Simulation summary

## NaPbBi (P6̄m2, No. 187)
r²SCAN+rVV10 results
net spin moment: 0.00 μB per atom

## PaSnN₃ (R3c, No. 161)
optB86b-vdW results
net spin moment: 0.00 μB per atom

## CdCl2-type CdBr₂ (R3̄m, No. 166)
r²SCAN+D4 results
net spin moment: 0.00 μB per atom

## LaLuO₂Te (P4/nmm, No. 129)
r²SCAN+rVV10 results
net spin moment: 0.00 μB per atom

## BrF₃ (P2₁2₁2₁, No. 19)
r²SCAN+D4 results
net spin moment: 0.00 μB per atom

## hexagonal Hg₂NBr
r²SCAN+rVV10 results
net spin moment: 0.00 μB per atom

## K4O(O2) (I4/mcm)
r²SCAN results
net spin moment: 0.00 μB per atom

## Rh₃H₈ (Pm3̄m, No. 221)
PBEsol results
net spin moment: 0.00 μB per atom

## scheelite ThGeO₄
r²SCAN results
net spin moment: 0.00 μB per atom

## cubic AgTaO₃
r²SCAN+rVV10 results
net spin moment: 0.00 μB per atom

## SnCl₃ (C2, No. 5)
r²SCAN+rVV10 results
net spin moment: 0.00 μB per atom

## PbGeSe₂ (R3̄m, No. 166)
r²SCAN+rVV10 results
net spin moment: 0.00 μB per atom